According to vdW-DF-C09, Al on the Sb site in SnSb₃ (R3̄m) (1 in every 24 substituted) has a DOS near E_F (about ±0.4 eV) of 0.384 states/eV per atom.

At the HISS level, neutral Y on the Au site (8-fold site) in Y₅RhAu₄ (P4/mmm) (40 atoms per supercell) shows a DOS near E_F (about ±0.4 eV) of 0.498 states/eV per atom.

According to AM05, In substituting for Ga in Zr2GaC (R3m) (1 in 7) has a DOS near E_F (about ±0.4 eV) of 0.444 states/eV per atom.

At the PBEsol level, neutral Sn on the Ru site in Ti₃Ru₂Sn₃ (P6̄2m) (24 atoms per supercell) shows a DOS near E_F (about ±0.4 eV) of 0.664 states/eV per atom.

At the HSE06+D3(BJ) level, Te on the Se site (site 3 of 4) in NbSn₄S₆Se₄ (P3m1) (1 in every 12 substituted) (remark: doubtful: the cells may differ in a second way, such as a distortion that only some of them made, so their differences needn't come from the stated change) shows a DOS near E_F (about ±0.4 eV) of 0.130 states/eV per atom.

According to MS0, Hf₅ZrC₃N₃ (Amm2) has a DOS near E_F (about ±0.4 eV) of 0.212 states/eV per atom.

According to r2SCAN-L, Ga on the Ge site in CuGeAsS (R3m) (1 in every 13 substituted) has a DOS near E_F (about ±0.4 eV) of 0.160 states/eV per atom.

According to HSE06, Ti₂In₅ (P4/mbm) has a DOS near E_F (about ±0.4 eV) of 0.473 states/eV per atom.